- freestanding HfO2 membrane with (011) faces and 8 cation layers, derived from the polar oIII polymorph (Pca2_1), polarization along c, NH substituted for O on both surfaces, 3 per surface per 37 Å² cell: r²SCAN on r²SCAN+rVV10 geometries (remark: not checked against measurements; it may have no barrier to the lower form; sensitive to the arrangement of H; only metastable) vacuum level on the side the polarization points toward minus that on the opposite side -0.86 eV
- freestanding Hf0.5Zr0.5O2 membrane with (100) faces and 6 cation layers, derived from the polar oIII polymorph (Pca2_1), polarization along c, alternating Hf/Zr cation planes, biaxially strained by +3%, bare surfaces: r²SCAN on r²SCAN+rVV10 geometries (remark: not checked against measurements; it may have no barrier to the lower form; only metastable) vacuum level on the side the polarization points toward minus that on the opposite side -0.43 eV